First-principles data

According to r2SCAN, YZnSn2 in P4/nmm has an a of 4.337 Å, a c of 9.893 Å, a ρ$_{calc}$ of 6.992 g cm⁻³, a mean nearest-neighbour distance of 2.948 Å, a shortest Zn nearest-neighbour distance of 2.789 Å and a maximum first-shell Zn–neighbour separation r$_{max}$ of 3.284 Å. According to LDA+SOC, LuZr$_{8}$ in P6/mmm has a density of states within about 0.2 eV of the Fermi energy of 0.798 states/eV per atom. At the HSE06 level, Al4InP2Sb3 in Imm2 (-0.75% uniaxial strain along [001]) shows a maximum first-shell Al–neighbour separation r$_{max}$ of 2.673 Å and a mean lateral strain ε$_{lat}$ of 0.247 %. According to PBEsol, scandium aluminate in R$\bar{3}$c has a lowest optical phonon frequency at Γ (imaginary shown as negative) of -202.7 cm^-1, an ε$_{∞}$ (isotropic average) of 4.617, a static refractive index n(0) averaged over directions of 2.149 and an extraordinary minus ordinary refractive index of -0.087.